Computed values

r2SCAN gives monoclinic RuNi4Mo (C2/m, No. 12) a saturation magnetization of 0.14 T and an electron spin polarisation at ε_F of 33 %.
r2SCAN predicts that Na3CePu2S6 (C2/m) has a saturation magnetization of 0.44 T.
r2SCAN predicts that monoclinic Pt2LiNa2O6 (C2/m, No. 12) has a saturation magnetization of 0.087 T and an electron spin polarisation at ε_F of -84 %.
r²SCAN+U predicts that SrLaMnTiO6 (P2/c) has a saturation magnetization of 0.39 T and an electron spin polarisation at ε_F of 100 %.
r²SCAN+U+rVV10 gives monoclinic Ti2InI6 (C2, No. 5) a saturation magnetization of 0.10 T.
r2SCAN gives ScFeGa (Imma) a saturation magnetization of 0.41 T and an electron spin polarisation at ε_F of -23 %.
r2SCAN predicts that rhombohedral Zr3CoS6 (R-3, No. 148) has a saturation magnetization of 0.10 T and an electron spin polarisation at ε_F of -14 %.
r²SCAN+U gives orthorhombic PdNiCuO4 (Imma, No. 74) a saturation magnetization of 0.16 T and an electron spin polarisation at ε_F of 100 %.